Simulation summary

With r²SCAN, we obtain for Si₃Ge (P-4m2) with a substitutional In concentration of 2.5×10²⁰/cm³ (0.694% of Si lattice sites) (ordered alloy, periodic array of neutral dopants, site beside 2 Si and 2 Ge, at the undoped r2SCAN lattice, site symmetry mm2) (remark: not checked against measurements; another form is close in energy, and other methods may prefer it) a lattice strain along c if the cell were freed of 0.162 %, a lattice strain perpendicular to c if the cell were freed of 0.067 %, a linear lattice strain per dopant density of 3.92 Å³ and a theoretical change in the band gap from the dopants' lattice strain alone of 0.002 eV.

With r²SCAN, we obtain for hexagonal SiC (4H, P6₃mc) with 1.3×10²¹ Ga atoms/cm³ occupying 2.78% of the Si positions (periodic array of neutral dopants, site beside 4 C (hexagonal), at the undoped r2SCAN lattice, site symmetry 3m) (remark: not checked against measurements; another form is close in energy, and other methods may prefer it) a lattice strain along c if the cell were freed of 0.282 %, a lattice strain perpendicular to c if the cell were freed of 0.143 %, a linear lattice strain per dopant density of 1.41 Å³ and a theoretical change in the band gap from the dopants' lattice strain alone of -0.007 eV.

With r²SCAN, we obtain for P63mc ZnO containing 1.2×10²¹ cm⁻³ of Ta_Zn substitutional defects (2.78% of Zn sites) (periodic dopant array, charge state q = 0, cell fixed to the undoped r2SCAN lattice, local symmetry 3m) (remark: not checked against measurements) a lattice strain along c if the cell were freed of 2.003 %, a lattice strain perpendicular to c if the cell were freed of -0.057 %, a linear lattice strain per dopant density of 5.35 Å³ and a theoretical change in the band gap from the dopants' lattice strain alone of -0.053 eV.

With r²SCAN, we obtain for Si3Ge (P-4m2) with Al on 0.694% of the Si sites (2.5×10²⁰ cm⁻³) (ordered alloy, periodic array of neutral dopants, site beside 2 Si and 2 Ge, at the undoped r2SCAN lattice, site symmetry mm2) (remark: not checked against measurements; another form is close in energy, and other methods may prefer it) a lattice strain along c if the cell were freed of 0.080 %, a lattice strain perpendicular to c if the cell were freed of 0.022 %, a linear lattice strain per dopant density of 1.65 Å³ and a theoretical change in the band gap from the dopants' lattice strain alone of 0.000 eV.

Calculations on InGaZnO4 (R3m) with Sb on 25% of the Zn sites (3.1×10²¹ cm⁻³) (crystal with Ga and Zn in separate layers, periodic array of neutral dopants, at the undoped r2SCAN lattice, site symmetry m) with r²SCAN (remark: not checked against measurements) yield a lattice strain along c if the cell were freed of 2.440 %, a lattice strain perpendicular to c if the cell were freed of 0.866 %, a linear lattice strain per dopant density of 4.54 Å³ and a theoretical change in the band gap from the dopants' lattice strain alone of -0.188 eV.

With r²SCAN, we obtain for hexagonal SiC (4H, P6₃mc) with 1.0×10²¹ B atoms/cm³ occupying 2.08% of the C positions (periodic array of neutral dopants, site beside 4 Si (quasi-cubic), at the undoped r2SCAN lattice, site symmetry 3m) (remark: not checked against measurements; another form is close in energy, and other methods may prefer it) a lattice strain along c if the cell were freed of 0.201 %, a lattice strain perpendicular to c if the cell were freed of 0.145 %, a linear lattice strain per dopant density of 1.63 Å³ and a theoretical change in the band gap from the dopants' lattice strain alone of -0.003 eV.

Calculations on hexagonal SiC (4H, P6₃mc) with 3.0×10²¹ Bi atoms/cm³ occupying 6.25% of the Si positions (periodic array of neutral dopants, site beside 4 C (quasi-cubic), at the undoped r2SCAN lattice, site symmetry 3m) with r²SCAN (remark: not checked against measurements; another form is close in energy, and other methods may prefer it) yield a lattice strain along c if the cell were freed of 1.653 %, a lattice strain perpendicular to c if the cell were freed of 1.425 %, a linear lattice strain per dopant density of 4.96 Å³ and a theoretical change in the band gap from the dopants' lattice strain alone of -0.009 eV.

Calculations on hexagonal SiC (4H, P6₃mc) with 1.0×10²¹ P atoms/cm³ occupying 2.08% of the C positions (periodic array of neutral dopants, site beside 4 Si (hexagonal), at the undoped r2SCAN lattice, site symmetry 3m) with r²SCAN (remark: not checked against measurements; another form is close in energy, and other methods may prefer it) yield a lattice strain along c if the cell were freed of 0.440 %, a lattice strain perpendicular to c if the cell were freed of 0.405 %, a linear lattice strain per dopant density of 4.13 Å³ and a theoretical change in the band gap from the dopants' lattice strain alone of -0.001 eV.

Calculations on Si₃Ge (P-4m2) at a substitutional Ga doping level of 1.5×10²¹/cm³ (4.17% of Si positions) (ordered alloy, periodic array of neutral dopants, site beside 2 Si and 2 Ge, at the undoped r2SCAN lattice, site symmetry mm2) with r²SCAN (remark: not checked against measurements; another form is close in energy, and other methods may prefer it) yield a lattice strain along c if the cell were freed of 0.155 %, a lattice strain perpendicular to c if the cell were freed of 0.124 %, a linear lattice strain per dopant density of 0.89 Å³ and a theoretical change in the band gap from the dopants' lattice strain alone of 0.007 eV.

Calculations on 4H-SiC (P63mc) with As on 6.25% of the C sites (3.0×10²¹ cm⁻³) (periodic array of neutral dopants, site beside 4 Si (hexagonal), at the undoped r2SCAN lattice, site symmetry 3m) with r²SCAN (remark: not checked against measurements; another form is close in energy, and other methods may prefer it) yield a lattice strain along c if the cell were freed of 1.738 %, a lattice strain perpendicular to c if the cell were freed of 1.512 %, a linear lattice strain per dopant density of 5.25 Å³ and a theoretical change in the band gap from the dopants' lattice strain alone of -0.008 eV.

With r²SCAN, we obtain for hexagonal SiC (4H, P6₃mc) with 1.3×10²¹ Al atoms/cm³ occupying 2.78% of the Si positions (periodic array of neutral dopants, site beside 4 C (hexagonal), at the undoped r2SCAN lattice, site symmetry 3m) (remark: not checked against measurements; another form is close in energy, and other methods may prefer it) a lattice strain along c if the cell were freed of 0.227 %, a lattice strain perpendicular to c if the cell were freed of 0.121 %, a linear lattice strain per dopant density of 1.16 Å³ and a theoretical change in the band gap from the dopants' lattice strain alone of -0.005 eV.

With r²SCAN, we obtain for P63mc ZnO containing 1.2×10²¹ cm⁻³ of Sb_Zn substitutional defects (2.78% of Zn sites) (periodic dopant array, charge state q = 0, cell fixed to the undoped r2SCAN lattice, local symmetry 3m) (remark: not checked against measurements; another form is close in energy, and other methods may prefer it) a lattice strain along c if the cell were freed of 1.028 %, a lattice strain perpendicular to c if the cell were freed of 0.228 %, a linear lattice strain per dopant density of 4.21 Å³ and a theoretical change in the band gap from the dopants' lattice strain alone of -0.032 eV.